Calculated properties

unsupported (0001) nanosheet of 3 cation layers taken from the wurtzite polymorph of ZnO (P6_3mc), 2 H⁺ on the negative surface balanced by as many OH⁻ on the positive surface, adsorbed in a 36 Å² (2×2) cell; r2SCAN+rVV10 (remark: not checked against measurements); in-plane surface stress τ in the direction of the 6.46 Å cell vector (positive in tension) 0.82 N/m; surface stress perpendicular to the 6.46 Å cell edge (tensile positive) 0.85 N/m; shear surface stress along the 6.46 Å cell edge (absolute value) 0.09 N/m